zinc blende Al0.67Sc0.33N with Lu on 16.7% of the cation sites, stress-free, one quasi-random Al24Sc16Lu8N48 cell; DFT (PBEsol) (remark: not checked against measurements); energy relative to the wurtzite-type (B4) structure: 146.5 meV per formula unit
gas-phase silylation reaction TiF4 + SiH2Cl2 → Ti(SiHCl2)F3 + HF; transition-state theory with Eckart tunneling on PW6B95-D3(BJ)//ωB97X-D3(BJ) (remark: not checked against measurements); log10 of the high-pressure-limit rate constant (cm³ molecule⁻¹ s⁻¹) at 100 °C: -43.3; log10 of the high-pressure-limit rate constant (cm³ molecule⁻¹ s⁻¹) at 200 °C: -37.0; log10 of the high-pressure-limit rate constant (cm³ molecule⁻¹ s⁻¹) at 300 °C: -32.9; log10 of the high-pressure-limit rate constant (cm³ molecule⁻¹ s⁻¹) at 400 °C: -30.0